First-principles data

formula; symmetry; case; theory; remark; result
o-HfO2; Pca2_1; scandium-magnesium pair (Sc_Hf–Mg_Hf), charge 0, spin 1/2, about C1 symmetry; PBEsol on HSE06 geometries; "a lower, rearranged state exists; the electron may be partly the host's own"; "net spin on all the Hf atoms -0.03 electrons; net spin on all the Mg atoms 0.00 electrons; net spin on all the O atoms 1.03 electrons; net spin on all the Sc atoms 0.00 electrons"
monoclinic O2Zr; -; oxygen-hafnium pair (O_i–Hf_Zr), charge +1, spin 1/2, about C1 symmetry; DD-PBE0 on HSE06 geometries; this charge is never the stable one; "net spin on all the Hf atoms 0.00 electrons; net spin on all the O atoms 1.03 electrons; net spin on all the Zr atoms -0.02 electrons"
ordered Hf0.5Zr0.5O2; Pc; strontium-nitrogen pair (Sr_Hf–N_O), polar orthorhombic phase, Hf and Zr in alternate (001) planes, charge +2, spin 1/2, on the O site with 2 Hf and 1 Zr at a mean 2.11 Å, about C1 symmetry; PBEsol on HSE06 geometries; -; "net spin on all the Hf atoms 0.01 electrons; net spin on all the N atoms 0.50 electrons; net spin on all the O atoms 0.45 electrons; net spin on all the Sr atoms 0.01 electrons; net spin on all the Zr atoms 0.04 electrons"
beta-N4Si3; P6_3/m; silicon-hafnium pair (Si_N–Hf_Si), charge 0, spin 1/2, on the N site with 3 Si at a mean 1.74 Å, about C1 symmetry; DD-PBE0 on HSE06 geometries; -; "net spin on all the Hf atoms 0.20 electrons; net spin on all the N atoms 0.24 electrons; net spin on all the Si atoms 0.56 electrons"